Simulation summary

amorphous InGaZnO4 of low density (5.53 g/cm³), O atom (bonded to 2 In and 2 Ga at 1.88 to 2.34 Å), defect-free, quenched sample 3; r2SCAN (remark: such values missed their lab check; a learned potential made the glass; the sign means little, as η is near 1); nuclear quadrupole coupling constant C_Q of ¹⁷O 1.65 MHz; EFG asymmetry parameter η 0.98
amorphous In-Ga-O with In:Ga = 1:1, O atom (bonded to 2 In and 1 Ga; 3.38 Å from the defect) at interstitial H (charge -1; as a hydroxyl; nearest metals In at 2.7 Å, In at 2.7 Å, Ga at 2.9 Å, In at 3.0 Å and In at 3.0 Å); HSE06 on r²SCAN geometries (remark: such values missed their lab check; a learned potential made the glass; metals trap two of the electrons, and in HSE06 such forms are almost never as stable as charge +1); nuclear quadrupole coupling constant C_Q of ¹⁷O 4.47 MHz